Calculated properties

Formula	Space group	Case	expt.	Theory	Remark	Result
CuSO<sub>4</sub>	-	two-dimensional crystal	-	DFT (PBEsol)	-	maximum local spin moment 0.596 μB
Co<sub>2</sub>Mn<sub>27</sub>	Cm, no. 8	distant dopant pair	-	r2SCAN meta-GGA	doubtful	closest separation of the Co atom pair 4.543 angstrom
SnCaSrO<sub>4</sub>	Cmcm, no. 63	-	-	HSE06+BSE	-	index of refraction at 589 nm (excitons included) 2.030
AlGaBN<sub>3</sub>	P2<sub>1</sub>, no. 4	Zn on the B site, 1 out of 6	-	r2SCAN meta-GGA	-	unit-cell parameter a 5.158 angstrom; unit-cell edge length b 4.846 angstrom; unit-cell parameter c 5.172 angstrom; average distance from the dopant site to its 4 nearest neighbors 1.926 angstrom; ΔV<sub>atom</sub>/V<sub>atom</sub> 4.063 %
clausthalite (PbSe)	-	Na on the Pb site, 6.25% Na substitution	undoped PbSe (Fm-3m): band gap = 0.28 eV (direct)	HSE06 hybrid DFT	-	computed widest DOS gap near the Fermi level E<sub>F</sub> 0.666 eV; computed gap between the highest occupied and lowest unoccupied levels 0.000 eV
W<sub>4</sub>TiCN<sub>4</sub>	Amm2, no. 38	-	-	r2SCAN meta-GGA	-	unit-cell parameter a 2.833 angstrom; unit-cell edge length b 2.880 angstrom; unit-cell parameter c 24.88 angstrom
IrLiCs<sub>2</sub>Br<sub>6</sub>(11-20) surface	P-3m1, no. 164	thickness t = 7.4 Å	-	HSE06 hybrid DFT	-	computed energy band gap 3.34 eV
Ca<sub>3</sub>Ba<sub>3</sub>AsP<sub>5</sub>	R3, no. 146	-	-	r2SCAN+rVV10	-	hole conductivity effective mass (directional harmonic mean) 0.723 m_e
Cr<sub>2</sub>Ti<sub>2</sub>C<sub>3</sub>N	R-3m, no. 166	-	-	r2SCAN+rVV10	-	mean density of states in a window of roughly ±0.2 eV centred on E<sub>F</sub> 0.438 states/eV per atom
Al<sub>2</sub>TaTi<sub>3</sub>C<sub>2</sub>	P3m1, no. 156	-	-	DFT (PBEsol)	-	mean atomic volume 13.7 Å3/atom
HgCd<sub>5</sub>S<sub>6</sub>	P2, no. 3	Bi on the S site (next to 4 Cd), 1 out of 12	-	HSE06 hybrid DFT	-	computed gap between the highest occupied and lowest unoccupied levels 0.000 eV
AlCuBaSi<sub>2</sub>	I-4m2, no. 119	-	-	PET-MAD-S 1.6 (machine-learned potential)	-	formation energy -0.34 eV atom⁻¹
Cd2SSe	I-42d	(110) surface, 4.2 Å film	-	r2SCAN meta-GGA	-	electron affinity 3.71 eV
ordered PbS<sub>0.6</sub>Te<sub>0.4</sub>	R-3m, no. 166	-	-	rSCAN	-	computed energy band gap 0.71 eV
CuLa<sub>3</sub>SiS<sub>7</sub>	P6<sub>3</sub>, no. 173	Bi on the Si site, 1 out of 4	-	optB86b-vdW	-	cell spin magnetic moment 1.002 μB; maximum local spin moment 0.143 μB
La3Mn2N5	Immm	(010) surface, 5.6 Å film	-	DFT (PBEsol)	not the ground state	magnetic moment per atom 0.22 Bohr magnetons per atom
BiInMg<sub>14</sub>	P-6m2, no. 187	Ag on the Mg site (next to 1 Bi, 1 In and 10 Mg), 1 out of 42	-	HSE06 hybrid DFT	doubtful	mean density of states in a window of roughly ±0.4 eV centred on E<sub>F</sub> 0.348 states/eV per atom
Pd3In	Pm-3m	Cr substituting for In, 1 in 8	-	r2SCAN meta-GGA	doubtful	cell spin magnetic moment 2.682 μB
MgSrBaSi<sub>2</sub>O<sub>7</sub>	P2<sub>1</sub>, no. 4	-	-	HSE06 hybrid DFT	-	computed energy band gap 6.31 eV
InSc<sub>2</sub>N<sub>3</sub>	C2/c, no. 15	-	-	CHGNet 0.3.0 (machine-learned potential)	-	mean atomic volume 12.0 Å3/atom
GaRhSb(110) surface	F-43m, no. 216	thickness t = 6.5 Å	-	DFT (PBEsol)	-	mean density of states in a window of roughly ±0.2 eV centred on E<sub>F</sub> 0.696 states/eV per atom
Sn<sub>2</sub>Pd<sub>3</sub>Au<sub>2</sub>	C2/m, no. 12	-	-	PET-OMAD-S (machine-learned potential)	-	compression modulus 130 GPa
Sn<sub>2</sub>VSe<sub>6</sub>	P-31m, no. 162	-	-	MS0	doubtful: it includes the strain energy of another functional's geometry	formation energy -0.39 eV atom⁻¹
SnAu<sub>6</sub>Ag<sub>2</sub>	Immm, no. 71	-	-	DFT (PBEsol)	-	mean density of states in a window of roughly ±0.4 eV centred on E<sub>F</sub> 0.300 states/eV per atom; ΔH<sub>mix</sub> relative to Ag<sub>8</sub>Sn (I4/mmm) and Au<sub>8</sub>Sn (I4/mmm) -35.90 meV per atom